Simulation summary

| compound | space group | functional | remark | energy of mixing from SrAg2Te2 and SrCu2Te2 in the I4/mmm structure [meV/atom] |
|---|---|---|---|---|
| Sr2CuAg3Te4 | C222 | WC | doubtful: it includes the strain energy of another functional's geometry | 15.22 |
| orthorhombic Sr2Cu3AgTe4 | #21 | DFT (r2SCAN) | doubtful: the cell and its end members may not have kept one structure | 19.76 |